Simulation summary

compound  space group  case  functional  remark  result
α-Al2O3  R-3c  Mg on Al's site next to Zn on Al's site, charge +1, spin 3/2, about C1 symmetry, nucleus: O with 3 Al at 1.84 to 1.96 Å and 1 Zn at 1.93 Å, 6.58 Å from the atom with the most spin  HSE06 hybrid DFT  -  smallest-magnitude principal value of the ¹⁷O hyperfine tensor 0.79 MHz; intermediate-magnitude principal value of the ¹⁷O hyperfine tensor 1.27 MHz; ¹⁷O principal hyperfine coupling constant (largest in magnitude) -28.5 MHz; core contribution to the ¹⁷O Fermi contact term 8.28 MHz
melt-quenched amorphous InGaZnO4 (quench rate 270 K/ps)  -  Zn atom (bonded to 4 O; 3.34 Å from the defect) at interstitial H (charge -1; as a hydroxyl; nearest metals In at 2.4 Å, In at 2.6 Å, Zn at 2.6 Å, Zn at 2.8 Å and Ga at 2.9 Å)  r2SCAN meta-GGA  such values missed their lab check; a learned potential made the glass; it may ionize in a larger cell; metals trap two of the electrons, and in HSE06 such forms are almost never as stable as charge +1; includes a lasting rearrangement of the glass  C_Q(⁶⁷Zn) -23.9 MHz; EFG tensor asymmetry 0.55
amorphous Ga-Zn mixed oxide with a molar Ga-to-Zn ratio of 5:1  -  O atom (bonded to 1 Ga and 3 Zn; 2.92 Å from the defect) at an O vacancy holding one H (charge -1; as H on metal; the missing O was bonded to 2 Ga and 2 Zn; nearest metals Zn at 1.6 Å, Ga at 1.8 Å, Ga at 2.1 Å, Zn at 2.2 Å and Ga at 3.2 Å)  HSE06 on r²SCAN geometries  such values missed their lab check; a learned potential made the glass; metals trap two of the electrons  C_Q(¹⁷O) 4.11 MHz
gas-phase ligand exchange Ir(EtCp)(CO)2 + AlH3 → IrH(CO)2 + AlH2(EtCp)  -  -  ωB97X-D3(BJ)  -  S(TS) − ΣS(isolated starting reactants) at 298 K and 1 bar for step 1 of 2 on the singlet path -164.5 J/(mol K); zero-point energy contribution to the transition-state enthalpy relative to the separated reactants (singlet pathway, step 1 of 2) 5.0 kJ/mol
otherwise H-terminated Si(001)-2×1  -  band of the umbrella of GeH3 bonded to Si (mixed with the umbrella of GeH3 bonded to Ge; one mode per cell) at the reacting site after the step Ge2H6(g) → GeH3* + GeH3* (at the two atoms of one dimer (bare Si and bare Ge)), 2.4 nm² supercell  rev-vdW-DF2  not checked against measurements; the product may have lower forms  surface-normal component of the infrared intensity per cell 150 km/mol
HfO2  Pca21  Al on Hf's site next to a vacancy of O, charge +2, spin 1/2, on the O site with 4 Hf at a mean 2.18 Å, about C1 symmetry, nucleus: Hf with 6 O at 2.00 to 2.20 Å, 3.24 Å from the atom with the most spin  HSE06 hybrid DFT  the electron may be partly the host's own; the isotropic part lacks core polarization  A_iso(¹⁷⁷Hf) -4.07 MHz; ¹⁷⁷Hf dipolar HFC A_dip (A∥ = A_iso + 2A_dip) -0.21 MHz
CHCHCHCHCHCCHCH on η2-CuAl(001) with mixed Al/Cu termination (cell axes ordered b < c < a)  -  -  rev-vdW-DF2  this method missed its lab check  formation energy w.r.t. CH4(g) + H2(g) 9.08 eV
amorphous In-Zn mixed oxide with a molar In-to-Zn ratio of 1:2  -  nearest metal to an H on metal at an O vacancy holding one H (charge -1; with two electrons trapped on metals)  r²SCAN ΔSCF  not checked against measurements; a learned potential made the glass; without the cell's charged background, about 0.2 eV higher per unit of positive charge; most sites may ionize in a larger cell; some sites include a lasting rearrangement of the glass; most sites are probably less stable than at charge +1  site-averaged Zn 2p CLS (23 Zn sites, site BE minus mean Zn BE in the defect-free film) 0.13 eV; lowest shift in Zn 2p core-electron binding energy (ΔCEBE) among 23 zinc sites, measured from the zinc mean in the defect-free film -0.33 eV; Zn 2p core-level shift (CLS) from the mean Zn 2p BE of the defect-free film, maximum across the 23 sites that are Zn 0.45 eV; Zn 2p core-level shift (CLS) from the mean Zn 2p binding energy of the defect-free film, averaged over the 17 sites with 3 O and 1 H nearest neighbours 0.20 eV; Zn 2p core-level shift (CLS) from the mean Zn 2p binding energy of the defect-free film, averaged over the 6 sites with 4 O and 1 H nearest neighbours -0.04 eV
amorphous Ga-Zn mixed oxide with a molar Ga-to-Zn ratio of 1:2  -  Zn atom (with a share of the trapped electrons; neighbours O at 1.95, 1.97 and 2.07 Å; nearest metal Zn at 2.48 Å; 1.73 Å from the defect) at an O vacancy (charge 0; the missing O was bonded to 4 Zn; nearest metals Zn at 1.4 Å, Zn at 1.4 Å, Zn at 1.7 Å, Zn at 3.1 Å and Zn at 3.4 Å)  r2SCAN meta-GGA  such values missed their lab check; a learned potential made the glass  C_Q(⁶⁷Zn) 24.3 MHz; EFG tensor asymmetry 0.06
bare Ru(0001)  -  band of the torsion of CH3 bonded to Ru and Si (2 modes per cell) at the reacting site before the step Cl* + SiMe3* → SiMe3Cl (earlier: SiMe3Cl dissociates at its bond to Cl), 1.0 nm² cell  r²SCAN+rVV10  not checked against measurements  surface-normal component of the infrared intensity per cell 5.7 km/mol
amorphous As2Se3 network  -  reaction Se-Se + H2 → Se-H + H-Se of one molecule with one Se-Se bond, at one 2.37 Å bond picked for a low product, with the attacked Se bonded to 1 Se and 1 As, and the leaving Se to 1 Se and 1 As at an angle of 97° to the bond  PBE0-D3(BJ) on r²SCAN+rVV10 geometries  the same calculation in r2SCAN+rVV10 missed its lab check on reaction energies; a learned potential made the glass  energy of the product minus that of the free molecule plus the empty glass -0.11 eV
the reaction cyclo[C(CHCHO)CHCHCHCH]* → cyclo[C(CHCO)CHCHCHCH]* + H* on Rh(100)  -  -  optB88-vdW//rev-vdW-DF2  the same calculation in rev-vdW-DF2 missed its lab check  Ea from the adsorbed reactant 0.61 eV; TS energy vs. gas-phase reactant -4.09 eV
MgZn3Se4  No. 215  Ru atom occupying a Mg lattice site (Ru_Mg), chemically ordered alloy  DD-RSH-CAM  -  d_min(Ru–Se), q = +2 2.35 Å; Ru off-site displacement, q = +2 0.02 Å; d_min(Ru–Se), q = +1 2.40 Å; Ru off-site displacement, q = +1 0.14 Å; d_min(Ru–Se), q = 0 2.57 Å; Ru off-site displacement, q = 0 0.00 Å
hydrogenation of the surface acac ligand to Hacac* by CH3CH2OH*, leaving CH3CH2O*, on Cu(111)  -  Hacac: acetylacetone (enol), acac: acetylacetonate  r²SCAN+rVV10//rev-vdW-DF2  the same calculation in rev-vdW-DF2 missed its lab check; a lower minimum lies just before the saddle  ΔE‡ from the separately adsorbed reactants 0.17 eV
amorphous Ga-Zn oxide (Ga:Zn = 2:1)  -  Zn atom (bonded to 5 O; to 6 O without the defect; 3.01 Å from the defect) at an O vacancy holding two H (charge 0; as two H on metals; the missing O was bonded to 2 Ga and 2 Zn; nearest metals Ga at 2.2 Å, Ga at 2.4 Å, Zn at 2.5 Å, Zn at 2.6 Å and Ga at 3.6 Å)  HSE06 on r²SCAN geometries  such values missed their lab check; a learned potential made the glass  C_Q(⁶⁷Zn) 21.2 MHz
aqueous-phase ligand exchange between [ReO3(OH)(H2O)] and C4H6O6 yielding [ReO3(C4H5O6)(H2O)] + H2O  -  ligand, in any protonation state: L-tartrate  DLPNO-CCSD(T)/CBS//B3LYP-D4 plus ωB97M-V/SMD solvation with no outer waters  not checked against measurements, and ωB97M-V/SMD's mean absolute error on binding constants is 9.3 log units  log10 equilibrium constant (25 °C) -1.1